Simulation summary

A sheet of HfTiS4 (C2/c) (2 layers) was studied in PBE+D3(BJ), where its ionization energy equals 6.02 eV.

The (11-20) surface of Ga5PAs4 (R3m) (4.0 Å film) was studied in LAK, where its ionization energy equals 5.50 eV.

Within PBE, a neutral tellurium vacancy (V_{Te}) (3-fold site) in a sheet of diantimony tritelluride (periodic cell with 35 atoms) is found to have an ionization energy of 4.58 eV.

Within rev-vdW-DF2, the (110) surface of Cs2PdPt2Se4 (Fmmm) (5.7 Å film) (remark: doubtful: the cells may differ in a second way, such as a distortion that only some of them made, so their differences needn't come from the stated change) is found to have an ionization energy of 3.56 eV.